At the PBEsol level, a (10-11)-oriented Zn7Ta6 surface in R-3m, #166 (film 4.3 angstroms in thickness) shows a calculated E_gap of 0.00 eV.
According to HSE06, a (11-20)-oriented Ca2BaBr6 surface in P-31m, #162 (film 7.4 angstroms in thickness) has a calculated E_gap of 5.53 eV.
At the HSEsol level, LaBaAs in Fmmm, #69 shows a calculated E_gap of 0.00 eV.
At the PBEsol+DMFT level, the (110) surface of Ir3Rh2 in I4/mmm (3.8 Å film) shows a calculated E_gap of 0.00 eV.
According to r2SCAN+SOC, a (110)-oriented CuPd2Mg surface in Fm-3m, #225 (film 10.7 angstroms in thickness) has a calculated E_gap of 0.00 eV.
According to LDA, a (100)-oriented Sn2Pb3SSe4 surface in I4/mmm, #139 (film 4.2 angstroms in thickness) has a calculated E_gap of 1.22 eV.
According to vdW-DF-cx, the (010) surface of La3Pd2Sn4 in C2/m (7.0 Å film) has a calculated E_gap of 0.00 eV.
At the HSE06 level, a (11-20)-oriented PtCsF6 surface in R-3m, #166 (film 8.0 angstroms in thickness) shows a calculated E_gap of 0.00 eV.
At the HISS+SOC level, a (010)-oriented ordered Mg0.4Zn0.6S0.8Se0.2 surface in Cm, #8 (film 3.9 angstroms in thickness) shows a calculated E_gap of 4.55 eV.
According to r2SCAN, Zn2AuSrGe in Fmm2, #42 has a calculated E_gap of 0.00 eV.
At the HSE06 level, a (110)-oriented CuPt3 surface in P4/mmm, #123 (film 7.7 angstroms in thickness) shows a calculated E_gap of 0.00 eV.
At the r2SCAN+SOC level, ordered Cs0.5Rb0.5HCl2 in I422, #97 shows a calculated E_gap of 5.96 eV.
At the HSE06 level, a (100)-oriented AlTiZrSc surface in P4/nmm, #129 (film 6.2 angstroms in thickness) shows a calculated E_gap of 0.00 eV.
According to HISS, the (10-10) surface of GdNiAl in P-62m (11.8 Å film) has a calculated E_gap of 0.00 eV.
At the HSE06 level, a (010)-oriented Ir2S3 surface in Pbcn, #60 (film 6.0 angstroms in thickness) (remark: doubtful: the run may have ended in a false, metastable or unconverged electronic or spin state) shows a calculated E_gap of 0.00 eV.
At the HSE06 level, a (001) surface slab of Pd2Ti (t ≈ 9 Å, outermost Pd atoms replaced with Pt) shows a calculated E_gap of 0.00 eV.
According to r2SCANh, ordered Ba0.5Sr0.5Al2O4 in P1, #1 has a calculated E_gap of 5.68 eV.
At the HSE06 level, the (11-20) surface of ZrTa3Al2C2 in P3m1 (6.2 Å film) shows a calculated E_gap of 0.00 eV.
At the HSE06 level, a (001)-oriented HgP2 surface in P43212, #96 (film 9.8 angstroms in thickness) shows a calculated E_gap of 1.87 eV.
According to HSE12s, Au5InSb2 in P21/m, #11 has a calculated E_gap of 0.00 eV.
At the LAK level, GaKTe2 in I-42d, #122 shows a calculated E_gap of 1.92 eV.
At the HSE06 level, Al2Co3Ag3 in Pm, #6 shows a calculated E_gap of 0.00 eV.
According to HSE06, a (111)-oriented ordered Mg2Si0.25Sn0.75 surface in Pm-3m, #221 (film 7.7 angstroms in thickness) has a calculated E_gap of 0.85 eV.
At the PBEsol level, AuCuRb2O4 in Amm2, #38 (remark: doubtful: it relaxed to a cell whose proportions differ from the given one's by over 8%) shows a calculated E_gap of 0.67 eV.